r²SCAN+U run on triclinic Ba2Co(SeO3)3 in P-1, no. 2 finished: ρ = 4.76 g cm⁻³, energy relative to the most stable decomposition products = 5 meV atom⁻¹
r²SCAN+rVV10 run on C15 TaCr2 finished: ρ = 11.64 g cm⁻³, energy relative to the most stable decomposition products = 44 meV atom⁻¹, atomisation energy per atom = 5.24 eV/atom, total DOS at the Fermi energy = 0.81 per eV per atom; vs measured: TaCr2 (C14, P63/mmc): density = 11.2 g/cm³
r²SCAN run on CaGeN in P4/nmm finished: ρ = 4.42 g cm⁻³, energy relative to the most stable decomposition products = 33 meV atom⁻¹, atomisation energy per atom = 4.36 eV/atom, total DOS at the Fermi energy = 0.17 per eV per atom
r²SCAN+rVV10 run on PbGe3Te4 in R3m finished: ρ = 6.46 g cm⁻³, energy relative to the most stable decomposition products = 61 meV atom⁻¹, atomisation energy per atom = 3.28 eV/atom
r²SCAN run on monoclinic Y2Pd5Au5 in C2/m, no. 12 finished: ρ = 13.32 g cm⁻³, energy relative to the most stable decomposition products = 30 meV atom⁻¹, atomisation energy per atom = 4.43 eV/atom, total DOS at the Fermi energy = 0.28 per eV per atom
r²SCAN run on cubic Hf3Ga3C in Fd-3m, no. 227 finished: ρ = 11.11 g cm⁻³, energy relative to the most stable decomposition products = 135 meV atom⁻¹, atomisation energy per atom = 5.61 eV/atom, total DOS at the Fermi energy = 0.40 per eV per atom
r²SCAN+U run on monoclinic GaV3O8 in Cm, no. 8 finished: ρ = 4.26 g cm⁻³, energy relative to the most stable decomposition products = 32 meV atom⁻¹
r²SCAN run on orthorhombic TiNb4Mo3 in Pmmm, no. 47 finished: ρ = 8.72 g cm⁻³, energy relative to the most stable decomposition products = 22 meV atom⁻¹, atomisation energy per atom = 6.00 eV/atom, total DOS at the Fermi energy = 0.94 per eV per atom
r²SCAN run on monoclinic Y2OS2 in P2_1/c, no. 14 finished: ρ = 4.43 g cm⁻³, energy relative to the most stable decomposition products = 12 meV atom⁻¹, atomisation energy per atom = 6.34 eV/atom
r²SCAN run on cubic Sc6FeAl2 in Fm-3m, no. 225 finished: ρ = 3.27 g cm⁻³, energy relative to the most stable decomposition products = 219 meV atom⁻¹, atomisation energy per atom = 4.07 eV/atom, total DOS at the Fermi energy = 0.70 per eV per atom
r²SCAN run on BaSrZrNbO6 in P4mm finished: ρ = 5.98 g cm⁻³, energy relative to the most stable decomposition products = 36 meV atom⁻¹, atomisation energy per atom = 6.62 eV/atom, total DOS at the Fermi energy = 0.14 per eV per atom
r²SCAN+rVV10 run on Li2CuSb in F-43m finished: ρ = 5.36 g cm⁻³, energy relative to the most stable decomposition products = 32 meV atom⁻¹, atomisation energy per atom = 3.01 eV/atom